Q: What does DFT (r2SCAN) give for La₂AuZn₄Si₃ (P-4m2)?
A: The density of states at the Fermi level is 0.22 per eV per atom.

Q: What does DFT (r2SCAN) give for Mg2RhZn3 (R-3m)?
A: The density of states at the Fermi level is 0.38 per eV per atom.

Task: estimate the DFT (r2SCAN) result for Ca3Zn6Sn5 (Pmmn).
Answer: density of states at the Fermi level 0.29 per eV per atom

Q: What does DFT (r2SCAN) give for CaRhPd2In4 (R-3m)?
A: The density of states at the Fermi level is 0.42 per eV per atom.

Q: What does DFT (r2SCAN) give for La₂Ga₂Al (C2/m)?
A: The density of states at the Fermi level is 0.46 per eV per atom.

Q: What does DFT (r2SCAN) give for NdAgPb (P63mc)?
A: The density of states at the Fermi level is 0.13 per eV per atom.

Task: estimate the r2SCAN+rVV10 result for La3Bi2Se (Immm).
Answer: density of states at the Fermi level 0.36 per eV per atom

Task: estimate the DFT (r2SCAN) result for SrAgGa (C2/m).
Answer: density of states at the Fermi level 0.38 per eV per atom

Task: estimate the DFT (r2SCAN) result for Sc₄RuIr₂Sn (R-3m).
Answer: density of states at the Fermi level 0.30 per eV per atom

Task: estimate the DFT (r2SCAN) result for LaPt3P (I4mm).
Answer: density of states at the Fermi level 0.46 per eV per atom

Q: What does DFT (r2SCAN) give for Ca3Ag8 (C2/m)?
A: The density of states at the Fermi level is 0.35 per eV per atom.

Q: What does DFT (r2SCAN) give for PdTi₄S₈ (F-43m)?
A: The density of states at the Fermi level is 0.16 per eV per atom.

Task: estimate the DFT (r2SCAN) result for Sr2Rh2Ga (C2/c).
Answer: density of states at the Fermi level 0.38 per eV per atom

Q: What does DFT (r2SCAN) give for FeGeO (Amm2)?
A: The density of states at the Fermi level is 0.27 per eV per atom.

Q: What does DFT (r2SCAN) give for VCoIr (P63/mmc)?
A: The density of states at the Fermi level is 0.42 per eV per atom.

Q: What does DFT (r2SCAN) give for Mn5Co3 (Cmmm)?
A: The density of states at the Fermi level is 0.25 per eV per atom.

Q: What does DFT (r2SCAN) give for Sc₂ZrAuN (P4/mmm)?
A: The density of states at the Fermi level is 0.59 per eV per atom.

Task: estimate the r2SCAN+rVV10 result for Y4AuTe2S (P2/m).
Answer: density of states at the Fermi level 0.55 per eV per atom

Task: estimate the DFT (r2SCAN) result for Sc₂MgPd₄In (P4/mmm).
Answer: density of states at the Fermi level 0.53 per eV per atom

Q: What does DFT (r2SCAN) give for CaAg₃Zn₈ (P3m1)?
A: The density of states at the Fermi level is 0.24 per eV per atom.

Q: What does DFT (r2SCAN) give for PdPt₃Sb₂ (C2/m)?
A: The density of states at the Fermi level is 0.34 per eV per atom.

Task: estimate the DFT (r2SCAN) result for FeSiB (C2/m).
Answer: density of states at the Fermi level 0.092 per eV per atom

Task: estimate the DFT (r2SCAN) result for Zr₃RhAl₃Ge₂ (P-62m).
Answer: density of states at the Fermi level 0.58 per eV per atom

Task: estimate the r2SCAN+rVV10 result for SrHf₄Se₈ (R-3m).
Answer: density of states at the Fermi level 0.32 per eV per atom